Simulation summary

Formula, Symmetry, Case, Method, Remark, Result
β-PdCu, -, -, r²SCAN, -, electronic density of states near the Fermi level (within about 0.4 eV) 1.037 states/eV per atom
delta′-NbN, P6_3/mmc, "F_N defect, dopant: F, 25%", r²SCAN, -, lattice parameter along the a axis 2.945 Å; length of lattice vector c 6.140 Å; avg. dopant–NN distance (6 neighbors) 2.539 Å; relative change in volume per atom 8.178 %
Ir2Co, C2/m, "(100) surface, 9.3 Å film", LDA, -, magnetization M 0.58 μ_B/atom
In4HfSn2O12, P1, -, WC, doubtful: it includes the strain energy of another functional's geometry, ΔHf -1.95 eV per atom
LaScGeO5, C2/c, "Ba_La defect, 1 out of 4", GGA-PBEsol, -, total spin magnetic moment of the cell 1 μB; largest local spin magnetic moment μ_spin 0.570 μB
Zr-V-Ag compound ZrVAg, P4/nmm, -, PET-OMat-S (machine-learned potential), -, min. optical phonon freq. at Γ (imag. as negative) 58.78 cm⁻¹
CsVI3 (cesium vanadium iodide), P6_3/mmc, "neutral v_V defect, vs. pure elements, 30 atoms/cell", r²SCAN, not the ground state, energy of formation 1.68 eV
Hf4AlC2Se, P-6m2, -, r2SCAN+SOC, -, computed energy band gap 0.00 eV
Cr4N, Fdd2, "(010) surface, 4.6 Å film", PET-OMat-S (machine-learned potential), -, surface formation energy 2.44 J/m^2
Sn2TaSe6 (tin tantalum selenide), R-3, -, revTPSS, -, electronic density of states near the Fermi level (within about 0.4 eV) 0.321 states/eV per atom
TiMo3N4 (titanium molybdenum nitride), P6_3/mmc, -, SevenNet-l3i5 (machine-learned potential), -, ΔHf -0.72 eV per atom
CrPt7, Fm-3m, -, GGA-PBEsol, -, C44 98.44 GPa; largest local spin magnetic moment μ_spin 2.972 μB; isotropic Poisson ratio (VRH) 0.361